First-principles data

Task: estimate the DFT-r2SCAN result for an O atom (bonded to 2 In, 1 Ga and 1 Zn; 3.93 Å from the defect) at interstitial H (charge -1; as H on metal; nearest metals In at 1.7 Å, Zn at 3.0 Å, Ga at 3.2 Å, Zn at 3.4 Å and Zn at 3.5 Å) in amorphous InGaZnO4 (cooled at 270 K/ps) (remark: such values missed their lab check; a learned potential made the glass; usually not the lowest form at this charge).
Answer: ¹⁷O quadrupole coupling constant (C_Q) 1.68 MHz and EFG asymmetry parameter η 0.88